At the r2SCAN+rVV10 level, Co2AlSi2 (P-3m1) shows a D(E) averaged from about 0.2 eV below to about 0.2 eV above E_F of 0.282 states/eV per atom.

According to HSE06 hybrid DFT, orthorhombic PbHgTe2 (Amm2, #38) has a D(E) averaged from about 0.2 eV below to about 0.2 eV above E_F of 0.398 states/eV per atom.

At the HSE06+D3(BJ) level, 1T-TaS2 (P-3m1) shows a D(E) averaged from about 0.2 eV below to about 0.2 eV above E_F of 0.391 states/eV per atom and a mean Fermi velocity ⟨v_F⟩ of 6.685 10⁵ m/s.

At the DFT (PBEsol) level, monoclinic AuSnBi (C2, #5) shows a D(E) averaged from about 0.2 eV below to about 0.2 eV above E_F of 0.443 states/eV per atom.

At the r2SCAN meta-GGA level, trigonal Hf3SSeTe4 (P3m1, #156) (external pressure of 2 GPa) shows a D(E) averaged from about 0.2 eV below to about 0.2 eV above E_F of 0.171 states/eV per atom.

At the r2SCAN meta-GGA level, Ta2GaSe2 (R-3m) shows a D(E) averaged from about 0.2 eV below to about 0.2 eV above E_F of 0.426 states/eV per atom.

At the r2SCAN meta-GGA level, orthorhombic Ca2Pt2Zn (Immm, #71) shows a D(E) averaged from about 0.2 eV below to about 0.2 eV above E_F of 0.394 states/eV per atom, a Hill shear modulus of 37.34 GPa, an E_VRH of 98.07 GPa, a Poisson's ratio (Voigt–Reuss–Hill average) of 0.313, a longitudinal wave velocity of the polycrystalline aggregate of 4.012 km s⁻¹ and a polycrystalline shear wave velocity of 2.092 km s⁻¹.

According to DFT-LDA, In7Te (Fm-3m) (+0.75% uniaxial strain along [110]) (remark: doubtful: the k-mesh, or the interpolation on it, may be too coarse) has a D(E) averaged from about 0.2 eV below to about 0.2 eV above E_F of 0.380 states/eV per atom.

According to HSE06 hybrid DFT, cubic TaRhCu4 (F-43m, #216) has a D(E) averaged from about 0.2 eV below to about 0.2 eV above E_F of 0.107 states/eV per atom.

According to DFT (PBEsol), tetragonal Mg4GaPb5 (P4/mmm, #123) (using the Mg4GaSn5 cell parameters) has a D(E) averaged from about 0.2 eV below to about 0.2 eV above E_F of 0.391 states/eV per atom.

At the r2SCAN meta-GGA level, orthorhombic Zr3Pd2Cu (Cmmm, #65) shows a D(E) averaged from about 0.2 eV below to about 0.2 eV above E_F of 1.001 states/eV per atom.

According to r2SCAN meta-GGA, orthorhombic Y2TiFe3Ge4 (C222, #21) (using the Y2MnFe3Ge4 cell parameters) has a D(E) averaged from about 0.2 eV below to about 0.2 eV above E_F of 0.389 states/eV per atom, a spin polarization near the Fermi level of -7.62 % and a largest atomic spin magnetic moment of 2.543 μ_B.

According to AM05, rhombohedral Hf6NO (R-3, #148) (external pressure of 6 GPa) has a D(E) averaged from about 0.2 eV below to about 0.2 eV above E_F of 0.499 states/eV per atom.

According to r2SCAN+rVV10, monoclinic RuSe4 (C2/m, #12) (+3% biaxial strain parallel to (001), zero out-of-plane strain) has a D(E) averaged from about 0.2 eV below to about 0.2 eV above E_F of 0.273 states/eV per atom, an E_strain of 19.63 meV per atom and an avg. in-plane stress (+ = tension) of 4.749 GPa.

According to r2SCAN meta-GGA, Ca2MgPt4Ge3 (P-4m2) has a D(E) averaged from about 0.2 eV below to about 0.2 eV above E_F of 0.544 states/eV per atom.

According to optB88-vdW, Mg2AuCu3 (R-3m) has a D(E) averaged from about 0.2 eV below to about 0.2 eV above E_F of 0.410 states/eV per atom.

At the DFT (PBEsol) level, FeCo2Ni2 (R3m) (+1.5% biaxial strain in the (0001) plane) shows a D(E) averaged from about 0.2 eV below to about 0.2 eV above E_F of 1.202 states/eV per atom, a spin polarization near the Fermi level of -69.49 %, a largest atomic spin magnetic moment of 2.472 μ_B, an E_strain of 6.117 meV per atom and an avg. in-plane stress (+ = tension) of 6.151 GPa.

According to DFT (PBEsol), hexagonal Ti3Co2Au3 (P-62m, #189) (external pressure of 8 GPa) has a D(E) averaged from about 0.2 eV below to about 0.2 eV above E_F of 0.748 states/eV per atom.

At the BLYP level, Ti5Rh4Pt (P4/mmm) shows a D(E) averaged from about 0.2 eV below to about 0.2 eV above E_F of 1.204 states/eV per atom.

At the DFT (PBEsol) level, monoclinic CoCrRhSe4 (Cm, #8) shows a D(E) averaged from about 0.2 eV below to about 0.2 eV above E_F of 0.679 states/eV per atom, a spin polarization near the Fermi level of 11.49 % and a largest atomic spin magnetic moment of 2.482 μ_B.

At the r2SCAN+SOC level, hexagonal Y3RuGa3Ge2 (P-62m, #189) shows a D(E) averaged from about 0.2 eV below to about 0.2 eV above E_F of 0.281 states/eV per atom.

According to r2SCAN+SOC, FePt2Ni (P4/mmm) (+2.25% shear strain between [110] and [001]) has a D(E) averaged from about 0.2 eV below to about 0.2 eV above E_F of 0.599 states/eV per atom, a largest atomic spin magnetic moment of 3.432 μ_B and a highest atom-resolved orbital moment m_L in absolute value of 0.084 μ_B.

At the DFT (PBEsol) level, HfCuSiAs (P4/nmm) shows a D(E) averaged from about 0.2 eV below to about 0.2 eV above E_F of 0.177 states/eV per atom.

At the vdW-DF2 level, cubic Ti (Im-3m, #229) shows a D(E) averaged from about 0.2 eV below to about 0.2 eV above E_F of 2.414 states/eV per atom and a mean Fermi velocity ⟨v_F⟩ of 2.871 10⁵ m/s.